Simulation summary

At the rev-vdW-DF2 level, substitutional Zr at the Ni site 1.7 Å below the Ni/Si-terminated NiSi(111) surface (lattice constants ordered b < a < c, zirconium displaced from the site upon relaxation) (remark: this method missed its lab check on pure metals; a whole plane shifted sideways, so it may depend on the slab's size; metastable, as a structure with a displaced host atom lies lower; reference state: metastable, as a structure with a displaced host atom lies lower) shows a segregation energy ΔE_seg referenced to a like site 4.0 Å beneath the surface (negative values favour this site) of -1.25 eV.
According to BEEF-vdW on rescaled rev-vdW-DF2 geometries, Ga in place of one Co atom 0.9 Å below the Co/Si-terminated CoSi(100) surface (Ga relaxes off the site) (remark: the same calculation in rev-vdW-DF2 missed its lab check on pure metals) has a segregation energy ΔE_seg referenced to a like site 4.3 Å beneath the surface (negative values favour this site) of -1.78 eV.
According to HSE06 on r2SCAN geometries, As on N's site at the intrinsic stacking fault on (111) in GaN in F-43m (charge 0) (remark: not checked against measurements) has an E_seg at the site nearest the fault plane, negative for binding of 0.115 eV and an E_seg at the most stable site near the fault, negative for binding of -0.013 eV.
At the RPBE on r2SCAN geometries level, Rh on Ag's site at the coherent twin boundary on (111) in Ag in Fm-3m (remark: not checked against measurements) shows an E_seg at the site nearest the fault plane, negative for binding of 0.021 eV and an E_seg at the most stable site near the fault, negative for binding of 0.013 eV.
According to PBEsol on rescaled r2SCAN geometries (VASP), Ge on Ga's site at the coherent twin boundary on (111) in As1 Ga1 in F-43m (rotation-type twin, total supercell charge +1) (remark: not checked against measurements; uncertain by about 0.005 eV from the potential step across the fault) has a dopant segregation energy at the site closest to the fault plane, taken from the side of the polar fault with the lower dopant energy, negative values meaning segregation is favored of -0.009 eV and a minimum segregation energy over sites near the planar fault, for the side of the polar fault on which the defect has the lower energy, negative if bound to the fault of -0.008 eV.
According to HSE06 on r2SCAN geometries, Ge on C's site at the antiphase boundary on (110) in C1 Si1 in F-43m (laterally displaced from the ideal structure, net charge 0 e (e > 0)) (remark: not checked against measurements; the reference site may not be converged) has an E_seg at the site nearest the fault plane, negative for binding of -2.266 eV.
At the r2SCAN meta-GGA level, Si on Ta's site at the coherent twin boundary on (112) in Ta in Im-3m (after in-plane rigid-body translation from the ideal configuration) (remark: not checked against measurements) shows an E_seg at the site nearest the fault plane, negative for binding of -0.177 eV.
According to r2SCAN (VASP), Ga on In's site at the coherent twin boundary on (111) in In1 P1 in F-43m (rotation-type twin, total supercell charge 0) (remark: not checked against measurements) has an E_seg at the site nearest the fault plane, negative for binding of 0.018 eV and an E_seg at the most stable site near the fault, negative for binding of 0.001 eV.
According to r2SCAN meta-GGA, Mg on In's site at the coherent twin boundary on (111) in InAs in F-43m (a rotation twin, charge -1) (remark: not checked against measurements) has a dopant segregation energy at the site closest to the fault plane, taken from the side of the polar fault with the lower dopant energy, negative values meaning segregation is favored of -0.004 eV.
At the HSE06 on r2SCAN geometries (VASP) level, Al on Ga's site at the intrinsic stacking fault on (111) in GaP in F-43m (charge 0) (remark: not checked against measurements) shows an E_seg at the site nearest the fault plane, negative for binding of -0.008 eV.
According to PBEsol on r2SCAN geometries, Sc on Ir's site at the top of the slip by 1/6[11-2] on (111) in Ir in Fm-3m (remark: not checked against measurements) has an E_seg at the site nearest the fault plane, negative for binding of -0.173 eV.
At the RPBE on r2SCAN geometries level, Ag on Ru's site at the coherent twin boundary on (10-12) in Ru in P63/mmc (remark: not checked against measurements; the reference site may not be converged) shows a ΔE_seg (smaller-volume site in the fault plane, negative = segregation favored) of 0.123 eV and an E_seg at the most stable site near the fault, negative for binding of -0.516 eV.